Calculated properties

[r²SCAN+rVV10] GaBr2 (C2/m), at 3 GPa: computed direct band gap = 2.829 eV
[HSE06] LiBa2CuP2 (P-6m2): computed direct band gap = 1.289 eV
[HSE06] Cs2PtC6N6 (P-31m): computed direct band gap = 7.339 eV
[HISS] Pb3ZnSSe3 (Cm, no. 8): computed direct band gap = 1.941 eV, hole conductivity effective mass (directional harmonic mean) = 0.400 m0
[HSE12] Pb5ZnSe6 (C2/m, no. 12): computed direct band gap = 1.343 eV
[HSE06] ZrTiSSe3 (Pm), +1.5% uniaxial strain along [001], other dimensions held: computed direct band gap = 0.791 eV
[evGW0@r²SCAN] ScBiO4 (Cmmm, no. 65), +1% biaxial strain parallel to (010): computed direct band gap = 1.845 eV, 50th-percentile optical transition energy = 8.061 eV
[evGW0@r²SCAN] SrInGaO4 (Imma): computed direct band gap = 3.630 eV